Calculated properties

Q: What does PBE0 give for ZnAl2GeN4 (I-42m)?
A: The calculated band gap is 4.9 eV.

Q: What does TPSS give for Ga2At3 (#141) (biaxially strained by +0.75% in the (110) plane) (remark: doubtful)?
A: The DOS near EF (about ±0.2 eV) is 0.143 states/eV per atom.

Q: What does WC give for AuAgRu4Y6 (#139)?
A: The DOS near EF (about ±0.4 eV) is 0.540 states/eV per atom.

Q: What does sX-LDA give for Bi2LaLi2Na (#164) (in the NaLi2LaSb2 lattice) (remark: doubtful: the gap is so narrow that the bands may be crossed or inverted)?
A: The calculated minimum direct energy gap is 0.862 eV.

Q: What does MACE-MPA-0 (machine-learned potential) give for TaV2Mn (Immm)?
A: The arithmetic mean of the Voigt and Reuss shear moduli is 65.95 GPa, the VRH-averaged elastic modulus E is 178.6 GPa, the Poisson's ratio νH in the Hill approximation is 0.354, the polycrystalline longitudinal elastic wave velocity vl is 5.378 km/s, the aggregate shear-wave velocity VS is 2.556 km/s and the Debye temperature ΘD from the average sound velocity is 356.1 K.

Q: What does PBEsol+DMFT give for Mn2TaZr (#65)?
A: The calculated band gap is 0.0 eV.

Q: What does HSE06+D3(BJ) give for V2CSe2 (R-3m) (remark: without LO-TO splitting)?
A: The ω_max(Γ) is 658 cm^-1.

Q: What does MACE-MPA-0 (machine-learned potential) give for Nb4Rh4Sn3Sb (P-43m) (on the lattice of Nb4Rh4Bi3Sb)?
A: The lowest zone-centre optic mode frequency (negative when imaginary) is 99.84 cm^-1.

Q: What does r²SCAN give for Ga5InAs6 (#157) (+3% [11-20] uniaxial strain, lateral dimensions fixed)?
A: The lowest zone-centre optic mode frequency (negative when imaginary) is 56.72 cm^-1.

Task: estimate the HSE06+D3(BJ) result for CN6O (#62) (at 2 GPa).
Answer: calculated band gap 4.9 eV

Task: estimate the optB88-vdW result for Sr4Ba3O7 (#71) (uniaxial strain ε = -2.4% along [001]).
Answer: strain energy Es 4.410 meV per atom and uniaxial stress (+ tensile, − compressive) -3.030 GPa

Task: estimate the HSE12 result for PdFe3P (#221) (remark: without LO-TO splitting).
Answer: ω_max(Γ) 565 cm^-1

Task: estimate the r²SCAN result for Mn6AlGa2Si3 (Immm).
Answer: magnetic moment per atom 1.2 Bohr magnetons per atom

Q: What does MACE-MPA-0 (machine-learned potential) give for ZrBaLi2O4 (#121)?
A: The lowest zone-centre optic mode frequency (negative when imaginary) is 131.2 cm^-1.

Q: What does PET-MAD-S 1.6 (machine-learned potential) give for Ga4P2AsSb (#25) (remark: without LO-TO splitting)?
A: The ω_max(Γ) is 339 cm^-1.

Q: What does HSE give for HgNa2K2As2 (#166)?
A: The formation energy is -0.5 eV per atom.

Q: What does r²SCAN give for ZrHf3C2N2 (#187)?
A: The V/N is 12 Å^3/atom.

Task: estimate the MACE-MPA-0 (machine-learned potential) result for ScY3O6 (#148) (uniaxial strain ε = -2% along [11-20]).
Answer: strain energy Es 3.163 meV per atom and uniaxial stress (+ tensile, − compressive) -3.482 GPa

Q: What does MS-PBEl give for ZnPd5 (#65)?
A: The DOS near EF (about ±0.2 eV) is 1.005 states/eV per atom.

Task: estimate the DFT-LDA result for Ga2In4P3As3 (#156).
Answer: K0 68 GPa

Q: What does GGA-PBEsol give for SrMg2SbBi (#156) (remark: without LO-TO splitting)?
A: The ω_max(Γ) is 233 cm^-1.

Task: estimate the PET-OMAD-S (machine-learned potential) result for Fe2YSi2 (#139) (remark: without LO-TO splitting).
Answer: ω_max(Γ) 428 cm^-1

Task: estimate the HSE result for KCs2OI (#123).
Answer: CBM effective mass 0.38 m0

Q: What does SevenNet-l3i5 (machine-learned potential) give for AuBaGe3 (#107)?
A: The arithmetic mean of the Voigt and Reuss shear moduli is 13.57 GPa, the VRH-averaged elastic modulus E is 37.76 GPa, the elastic stiffness c11 is 78.44 GPa, the elastic stiffness c12 is 50.00 GPa, the elastic stiffness c13 is 47.46 GPa and the elastic stiffness c33 is 76.30 GPa.

Task: estimate the r²SCAN+D3(BJ) result for gray Se (biaxially strained by -0.8% in the (11-20) plane).
Answer: strain energy Es 0.649 meV per atom and average in-plane stress (σxx + σyy)/2 (tensile > 0) -0.466 GPa

Q: What does GGA-PBEsol give for Cu3Au-type Cu3Pt (+3% [110] uniaxial strain, lateral dimensions fixed) (remark: without LO-TO splitting)?
A: The ω_max(Γ) is 228 cm^-1.

Q: What does GGA-PBEsol give for Sr2AlNbO6 (I4/m) (+2.4% uniaxial strain along [110])?
A: The V/N is 12 Å^3/atom.

Q: What does r²SCAN give for Ni2PdPtSi2 (#99) (+1.6% [001] uniaxial strain, lateral dimensions fixed)?
A: The ρλ along the c-axis is 33.33 10⁻¹⁶ Ω m², the strain energy Es is 3.781 meV per atom and the uniaxial stress (+ tensile, − compressive) is 5.786 GPa.

Task: estimate the HSE result for high-temperature tetragonal NbPO5.
Answer: calculated band gap 4.9 eV

Task: estimate the r²SCAN result for V2InLuO8 (#119).
Answer: crystal density 5.760 g/cm^3, average nearest-neighbor distance 1.789 Å, cell parameter a 6.925 Å, lattice parameter c 6.248 Å, average distance between Lu and its 8 nearest neighbours 2.313 Å and average distance between In and its 8 nearest neighbours 2.312 Å

Q: What does MS2 give for Ga2PBi (#122) (remark: doubtful: it includes the strain energy of another functional's geometry)?
A: The formation energy is -0.1 eV per atom.

Task: estimate the revTPSS result for MoGe (#129).
Answer: DOS near EF (about ±0.2 eV) 0.302 states/eV per atom and average Fermi velocity 4.613 10⁵ m/s